DFT results

## Y2Ba3O6 in I4/mmm, #139, carriers: electrons
hybrid DFT (HSE06) results
remark: or more
HSE06 electron effective mass along the heaviest direction: 50 m0

## Ti3Mg2O8 in P63mc, #186
hybrid DFT (HSE06) results
remark: or more
HSE06 electron effective mass along the heaviest direction: 50 m0

## ZnCa2N2 in I4/mmm, #139
hybrid DFT (HSE06) results
remark: or more
HSE06 electron effective mass along the heaviest direction: 50 m0